Task: estimate the PBEsol result for a (101)-oriented tetragonal La2Sc4Ge3O2 surface (I4/mmm, No. 139) (8.4 Å film).
Answer: work function 2.64 eV